Calculated properties

| formula | case | theory | energy of mixing from Ti2Te2P and Zr2Te2P as such sheets [meV/atom] |
|---|---|---|---|
| P2 Te4 Ti1 Zr3 | sheet | PET-OMAD-S (machine-learned potential) | 10.93 |